DFT results

compound  symmetry  method  result
AsBiO5Pb  C2/m, no. 12  r²SCAN  distance between the nearest arsenic and oxygen atoms 1.68 Å; distance between the nearest bismuth and oxygen atoms 2.17 Å; distance between the nearest lead and oxygen atoms 2.47 Å
Cs2Pd3S6U  Fmmm, no. 69  r²SCAN+rVV10  distance between the nearest palladium and sulfur atoms 2.35 Å; distance between the nearest uranium and sulfur atoms 2.72 Å; distance between the nearest cesium and sulfur atoms 3.39 Å
SrMnO3  Pm-3m  r²SCAN+U  distance between the nearest manganese and oxygen atoms 1.90 Å; distance between the nearest strontium and oxygen atoms 2.69 Å
stibivanite (O5Sb2V)  C2/c, no. 15  r²SCAN+U  distance between the nearest vanadium and oxygen atoms 1.60 Å; distance between the nearest antimony and oxygen atoms 1.99 Å
AgCu4Yb  F-43m, no. 216  r²SCAN  first-neighbor distance r(Cu–Cu) 2.48 Å; distance between the nearest copper and silver atoms 2.93 Å; distance between the nearest ytterbium and copper atoms 2.93 Å
AgCoF6  P-1  r²SCAN+U+rVV10  distance between the nearest cobalt and fluorine atoms 1.77 Å; distance between the nearest silver and fluorine atoms 1.94 Å
B2FeO6Sn  P-1, no. 2  r²SCAN+U  distance between the nearest boron and oxygen atoms 1.38 Å; distance between the nearest tin and oxygen atoms 2.06 Å; distance between the nearest iron and oxygen atoms 2.14 Å
O6RhSr3Tb  R-3c, no. 167  r²SCAN  distance between the nearest rhodium and oxygen atoms 2.09 Å; distance between the nearest terbium and oxygen atoms 2.28 Å; distance between the nearest strontium and oxygen atoms 2.53 Å
Br3RbV  P63/mmc, no. 194  r²SCAN+U+rVV10  distance between the nearest vanadium and bromine atoms 2.63 Å; distance between the nearest rubidium and bromine atoms 3.69 Å
FeMn2O5  Cmcm, no. 63  r²SCAN+U  distance between the nearest manganese and oxygen atoms 1.86 Å; distance between the nearest iron and oxygen atoms 1.91 Å
RuTe2Zr6  P-62m, no. 189  r²SCAN  distance between the nearest zirconium and ruthenium atoms 2.66 Å; distance between the nearest zirconium and tellurium atoms 3.00 Å
2H-PbI2  P-3m1  r²SCAN+rVV10  distance between the nearest lead and iodine atoms 3.24 Å